Computed values

The reaction O-AlEt2* + O3 → O-AlEt(CH2CH2-OOOH)* (oxidant's insertion; following O-H* + AlEt3 → O-AlEt2* + C2H6; the grafted Al is bonded to one O and one OH of the surface) on α-cristobalite SiO$_2$(101) terminated by 4.9 non-geminal single silanol groups per nm² (surface supercell of 1.63 nm²) was studied in r²SCAN+rVV10 (remark: not checked against measurements), where its reaction energy (from the separated reactants to the product) equals -2.15 eV and its reaction energy (from the separated reactants to the product, at the best site found) equals -2.63 eV.

A Zn atom (bonded to 5 O; 3.03 Å from the defect) at an O vacancy with one H 3.7 Å away (charge -1; as H on metal; the missing O was bonded to 2 In and 2 Zn; the metals nearest to the vacant site are Zn at 1.8 Å, In at 2.0 Å, Zn at 2.3 Å, In at 2.7 Å and In at 3.4 Å) in In-Ga-Zn oxide (amorphous, 5:1:6 metal atomic ratio) was studied in DFT (r2SCAN) (remark: such values missed their lab check; a learned potential made the glass; it may ionize in a larger cell; metals trap two of the electrons, and in HSE06 such forms are almost never as stable as charge +1), where its quadrupole coupling C_Q of ⁶⁷Zn equals 18.3 MHz and its field-gradient asymmetry η equals 0.88.

Within r²SCAN+rVV10, a 3-atom Mg cluster on Ru(0001), with a quarter layer of O in hcp hollows (2×2) (lowest form found, unreacted with the surface) (remark: this method missed its lab check; rests on an intact structure that is metastable against reacting with the surface; the slab's magnetism may be an artefact) is found to have a binding energy per atom against isolated adatoms (positive if bound) of -0.01 eV, an energy to detach one atom as an isolated adatom of -0.15 eV, an energy per atom relative to the bulk metal of -0.69 eV and a binding energy per atom against free atoms (positive if bound) of 2.50 eV.

β-Si$_3$N$_4$(10$\bar{1}$0) with 4.5 NH$_2$ and 4.5 NH per nm², after Cl-for-NH$_2$ exchange at 1.5 per nm² (cell area 1.32 nm²) was studied in rev-vdW-DF2//r²SCAN+rVV10, where its shift of the vacuum level from the unmodified surface (against the potential deep in the slab) equals 0.58 eV.

Within DFT (r2SCAN), interstitial C near the interface of nitrided SiO2 on the polar faces of 4H-SiC (0.6 Å into the amorphous SiO2 from interface 2, the C face, (000-1), of 4H-SiC against nitrided SiO2, bonded to 1 N + 1 O + 1 Si at charge +2, bonded to 1 N + 1 O + 2 Si at charge -2) (remark: one site in one model; one charge is only metastable; its depth differs with its charge; the same calculation in HSE06 missed its lab check) is found to have a transition level above valence band of 4H-SiC (+2/+1) of -0.27 eV.

The reaction Ti(NMe2)4 → Ti(NMe2)3* + NMe2* (dissociative adsorption) on adsorbate-free InAs(110) (surface supercell of 1.57 nm²) was studied in r²SCAN+rVV10 (remark: this method missed its lab check on barriers; a higher saddle may lie on the way; the saddle covers only a later part of the step; the saddle covers only part of the step), where its reverse barrier equals 0.10 eV.

Within hybrid DFT (HSE06), the complex formed by a Si-site vacancy and interstitial F in 4H-silicon carbide (at a cubic (k) Si lattice site, total spin moment 2 μB in the -1 charge state and 1 μB in the -2 charge state) (remark: the spin is unsure; such barriers missed their lab check, and real ones can be far lower) is found to have a Marcus capture barrier (electron capture at charge -1) of 0.05 eV.

diffusion of P along the Ru(0001)–TiN(111) coincidence boundary, TiN being Ti-terminated (periodic interface cell with 16:13 surface cells, 13.9° between the lattices, TiN strain 0.3% × 0.3%) was studied in DFT (r2SCAN) (remark: this method missed its lab check; an idealized interface), where its activation energy including any defect formation (along [2-1-10]) equals 3.59 eV, its activation energy including any defect formation (along [01-10]) equals 3.59 eV, its activation energy in the easiest direction minus the bulk's equals -0.03 eV and its activation energy in the easiest direction minus the bulk's, plus the segregation energy equals -1.42 eV.

S_Te at the Te core of the 30° Shockley partial dislocation in zinc telluride (ZnTe) (space group F$\bar{4}$3m) (dislocation with b = 1/6⟨112⟩ and u = ⟨110⟩ on the (111) slip plane, lowest-energy core found, one defect per 17.3 Å of dislocation) was studied in DFT (r2SCAN), where its distance from S to its nearest atom (in the bulk, charge 0) equals 2.41 Å, its Löwdin charge of S (in the bulk, charge 0) equals -1.06 e and its relaxation volume (in the bulk, charge 0) equals -20.6 Å³.

an excess Ir atom in non-crystalline Al$_2$SiO$_5$ (total cell charge +3, mean over cells of the lowest-energy site) was studied in DFT (r2SCAN) (remark: this method missed its lab check; a learned potential made the glass), where its distance from Ir to its nearest atom equals 2.01 Å.

the reaction TiI₄ (gas) + 4/3 (CH₃)₂NNH₂ (gas) → TiN (solid) + 4/3 CH₃NCH₂ (gas) + 1/6 N₂ (gas) + 4 HI (gas) was studied in r²SCAN+rVV10//rev-vdW-DF2 (remark: this method missed its lab check, putting depositions too far uphill), where its electronic reaction energy equals 1.68 eV, its reaction free energy with each gas at 1 bar (200 °C) equals -1.01 eV, its reaction free energy with each gas at 1 bar (300 °C) equals -1.44 eV and its reaction free energy with each gas at 1 bar (400 °C) equals -1.87 eV.

Within hybrid DFT (HSE06), B on Al's site next to Ga on Al's site in wurtzite AlN (space group P63mc) (charge +1, spin 1/2, about C1 symmetry, nucleus: N with 3 Al at 1.88 to 1.90 Å, with the most spin) is found to have an isotropic ¹⁴N hyperfine coupling a of 24.5 MHz, an axial ¹⁴N hyperfine coupling b (A∥ = a + 2b) of 36.9 MHz, a quadrupole coupling eQVzz/h of ¹⁴N of 5.87 MHz, a field-gradient asymmetry η of 0.04, a net spin on the atom (in its Voronoi cell) of 0.814 electrons and a net s spin on the atom (in its PAW sphere) of 0.019 electrons.